| Compound | System | Method | Length of the new Cl-Sn bond in the product [Å] |
|---|---|---|---|
| SnF4(001) surface | ligand transfer F* + GeCl4 → Cl* + GeFCl3, which hands Cl to a top Sn atom (originally bonded to 6 F), surface area of 1.65 nm² per cell | r²SCAN+rVV10 | 2.27 |